Relaxed structures from a DFT study of the aqueous oxidation of the Si-Ge bond of SiH(GeH3)(OH)-GeH3 (a cluster model of SiGe) by H2O2 with HCl; 3 further explicit waters, its parts already together, multistep oxidation

They can include metastable forms and fragments. Learned potentials proposed many of the starting structures.

The reactants' complex (1 Cl, 2 Ge, 17 H, 6 O and 1 Si atoms, singlet), relaxed in B3LYP-D4 in a continuum of water:
27
pbc="F F F"
O -1.35 -0.607 -0.336
Si -0.696 -2.157 -0.33
Ge -0.57 -2.833 1.958
Ge 1.465 -2.158 -1.361
O -0.573 1.063 -2.269
O -1.502 2.153 -2.415
Cl 1.946 2.441 -1.12
O 1.685 0.751 1.501
O -0.839 1.067 1.561
O -0.849 3.187 0.088
H -1.104 -0.006 -1.094
H -1.604 -3.063 -1.086
H -0.131 -4.309 2.049
H 0.465 -1.971 2.71
H -1.932 -2.683 2.666
H 1.449 -1.397 -2.703
H 1.919 -3.609 -1.631
H 2.513 -1.494 -0.444
H 0.287 1.498 -1.997
H -1.528 2.55 -1.51
H 0.186 0.914 1.626
H -1.043 4.078 0.421
H 1.878 1.236 0.66
H 1.896 -0.178 1.309
H -1.139 0.375 0.875
H 0.096 3.192 -0.202
H -0.926 1.96 1.077

The products' complex (1 Cl, 2 Ge, 17 H, 6 O and 1 Si atoms, singlet), relaxed in B3LYP-D4 in a continuum of water:
27
pbc="F F F"
O -0.276 0.012 1.734
Si -1.696 0.566 1.07
Ge -1.85 2.947 1.19
Ge -2.492 -1.306 -1.392
O 0.68 0.715 -1.73
O -1.782 0.147 -0.521
Cl 2.029 1.869 0.91
O 3.831 -0.525 0.023
O 1.824 -1.52 -1.249
O 0.409 -2.445 0.682
H 0.531 0.561 1.545
H -2.76 -0.143 1.821
H -1.127 3.602 -0.003
H -3.332 3.379 1.139
H -1.241 3.497 2.496
H -3.613 -0.735 -2.269
H -1.33 -1.883 -2.207
H -3.002 -2.254 -0.3
H 1.33 -0.65 -1.513
H 3.378 0.293 0.347
H -0.241 0.591 -1.404
H 4.561 -0.211 -0.534
H 1.12 1.235 -1.017
H 2.684 -1.193 -0.798
H 1.265 -1.944 -0.496
H 0.922 -2.987 1.301
H 0.177 -1.62 1.175

The reactants' complex (1 Cl, 2 Ge, 17 H, 6 O and 1 Si atoms, singlet), relaxed in B3LYP-D4 in a continuum of water:
27
pbc="F F F"
O -0.56 0.823 -1.587
Si -0.501 -0.143 -0.094
Ge 0.901 1.162 1.343
Ge -2.805 -0.192 0.54
O -0.189 -1.797 1.872
O -0.936 -3.021 1.767
Cl 3.385 -0.774 -0.959
O -1.604 3.149 -1.381
O 2.258 -2.59 1.319
O 1.572 0.747 -2.894
H -0.955 1.771 -1.535
H 0.041 -1.379 -0.685
H 1.706 2.168 0.497
H 1.866 0.321 2.193
H -0.007 1.966 2.301
H -3.463 1.131 0.091
H -2.946 -0.32 2.066
H -3.553 -1.358 -0.135
H 0.765 -2.1 1.728
H -1.032 -3.15 0.804
H 0.313 0.818 -2.181
H -2.403 3.047 -0.835
H -1.033 3.752 -0.878
H 2.615 -2.003 0.605
H 2.879 -2.49 2.058
H 2.206 0.237 -2.315
H 1.481 0.223 -3.706

An intermediate (1 Cl, 2 Ge, 17 H, 6 O and 1 Si atoms, singlet), relaxed in B3LYP-D4 in a continuum of water:
27
pbc="F F F"
O -1.297 1.61 -1.912
Si -1.136 -0.078 -0.216
Ge 0.299 1.505 0.868
Ge -3.482 0.287 0.012
O -0.789 -1.378 0.944
O -1.519 -2.58 0.57
Cl 2.733 -1.231 -1.728
O 2.945 -0.755 2.709
O 1.716 -2.086 0.903
O 1.19 1.273 -2.943
H -1.405 2.531 -1.629
H -0.7 -0.746 -1.456
H 1.655 1.644 0.152
H 0.565 1.099 2.334
H -0.389 2.885 0.876
H -3.769 1.792 0.193
H -4.039 -0.458 1.245
H -4.252 -0.197 -1.233
H 0.731 -1.836 0.955
H -2.167 -2.651 1.295
H -0.405 1.562 -2.346
H 3.868 -0.576 2.462
H 2.53 0.122 2.781
H 2.064 -1.787 -0.015
H 2.219 -1.543 1.621
H 1.635 0.487 -2.543
H 1.197 1.102 -3.897
